According to optB88-vdW//rev-vdW-DF2, AlO* → Al* + O* on Mo(111) (remark: the same calculation in rev-vdW-DF2 missed its lab check; the barrier may be too low, as DFT didn't follow the whole path) has an energy barrier for the surface reaction from the adsorbed initial state of 0.74 eV.
According to optB88-vdW//rev-vdW-DF2, the reaction N2H4* → NH2NH* + H* on Ru(10-11) (remark: the same calculation in rev-vdW-DF2 missed its lab check) has an energy barrier for the surface reaction from the adsorbed initial state of 0.78 eV and a transition-state energy relative to the gas-phase reactant of -1.01 eV.
According to optB88-vdW//rev-vdW-DF2, the reaction Rh(acac)(cod)* → Rh(acac)* + cod* on Rh(111) (acac: acetylacetonate, cod: 1,5-cyclooctadiene) (remark: the same calculation in rev-vdW-DF2 missed its lab check; the path may rise further; only an estimate, as no saddle converged) has an energy barrier for the surface reaction from the adsorbed initial state of 1.64 eV and a transition-state energy relative to the gas-phase reactant of -1.10 eV.